Q: What does rev-vdW-DF2 give for chalcopyrite AlCuSe2 in I-42d?
A: The calculated band gap is 0.9 eV.
Experiment gives it a band gap of 2.7 eV (chalcopyrite, 298 K).

Q: What does mTASK give for ZrW2O8 in P213 (on the r2SCAN structure)?
A: The calculated band gap is 5.0 eV.
Experiment gives ZrW2O8 (P213) a band gap of 4.0 eV (powder).

Task: estimate the r2SCAN meta-GGA result for LaRhO3 in Pnma.
Answer: calculated band gap 0.8 eV
Experiment gives it a band gap of 1.35 eV.

Task: estimate the B3LYP result for Ta2Mn3O8 in I41/a (on the r2SCAN+U structure).
Answer: calculated band gap 4.0 eV